Simulation summary

clean m-HfO2(001), surface O atom (bonded to 2 Hf, and to Si of the adsorbate; 0.1 Å above the adsorbate-free surface's top heavy atom) beside reacted SiMe3(NHSiMe3) (split into C3H10NSi (on Hf) and C3H9Si (on O)), coverage 0.95 per nm² by r2SCAN on r2SCAN+rVV10 geometries (remark: the surface is metastable, as it has a lower form; other products may be lower) => Bader effective charge of oxygen in the ground state -1.51 e, QTAIM charge of O in the presence of the core hole, including the hole's charge -0.89 e